Simulation summary

Compound & System & Theory & Remark & Result \\
\hline
bilayer of GaSe-type GaInSe2 (Se-In-Ga-Se from the bottom) on GaSe-type GaInSe2 (Se-Ga-In-Se from the bottom) sliding from AbbA BaaB to AbbA CbbC stacking & sites lettered from the bottom, anions in capitals & rev-vdW-DF2 & not checked against measurements & lattice constant (fixed at the monolayer value) 3.904 Å \\
parallel bilayer MoSi2N4, AbBcBbA BcCaCcB → AbBcBbA CaAbAaC sliding & under a vertical pressure of 4 GPa, sites lettered from the bottom, anions in capitals & LDA & not checked against measurements & lattice constant (fixed at the monolayer value) 2.878 Å; change in the electrostatic potential jump, upper minus lower vacuum -556.1 mV; half the magnitude of the change in 2D out-of-plane polarization on switching 2.462 pC/m; barrier to relative in-plane translation of the layers 25.27 meV per unit cell; barrier height per unit area along the sliding path 3.522 meV Å⁻²; maximum interlayer shear stress 1059 MPa \\
AbA–BcB–AbA–CaC–BcB–CaC-stacked 6-layer WSe2 slab & sites lettered from the bottom, anions in capitals & r2SCAN+rVV10 & - & lattice constant (fixed at the monolayer value) 3.303 Å; electrostatic potential of the top vacuum region relative to the bottom one 51.0 mV; out-of-plane polarization P_2D (positive upward) 0.452 pC/m \\
a parallel bilayer of GaS sliding from AbbA BccB to AbbA CaaC stacking & under a vertical pressure of 2 GPa, sites lettered from the bottom, anions in capitals & LDA & not checked against measurements & lattice constant (fixed at the monolayer value) 3.532 Å; change in the electrostatic potential jump, upper minus lower vacuum 79.5 mV; half the magnitude of the change in 2D out-of-plane polarization on switching 0.352 pC/m; barrier to relative in-plane translation of the layers 30.02 meV per unit cell; barrier height per unit area along the sliding path 2.778 meV Å⁻²; maximum interlayer shear stress 686 MPa \\
6-layer stack of WS2 in AbA CaC AbA CaC AbA BcB stacking & sites lettered from the bottom, anions in capitals & r2SCAN+rVV10 & - & lattice constant (fixed at the monolayer value) 3.173 Å; electrostatic potential of the top vacuum region relative to the bottom one -54.9 mV; out-of-plane polarization P_2D (positive upward) -0.486 pC/m \\
an antiparallel bilayer of MgCl2 on ZrS2 sliding from AbC AcB to AbC BaC stacking & sites lettered from the bottom, anions in capitals, strained to a common lattice & optB86b-vdW & not checked against measurements & unit cell length a 3.644 Å; change in the electrostatic potential jump, upper minus lower vacuum -14.6 mV; half the magnitude of the change in 2D out-of-plane polarization on switching 0.065 pC/m; maximum interlayer shear stress for sliding out of AbC AcB stacking 286 MPa \\
parallel bilayer of GaSe-type InS on ZrSe2 sliding from AbC AbbA to AbC BccB stacking & sites lettered from the bottom, anions in capitals, strained to a common lattice & rev-vdW-DF2 & not checked against measurements & unit cell length a 3.823 Å; change in the electrostatic potential jump, upper minus lower vacuum -28.6 mV; half the magnitude of the change in 2D out-of-plane polarization on switching 0.127 pC/m \\
a parallel bilayer of CdBr2 sliding from AbC AbC to AbC BcA stacking & sites lettered from the bottom, anions in capitals & r2SCAN+rVV10 & - & lattice constant (fixed at the monolayer value) 3.966 Å \\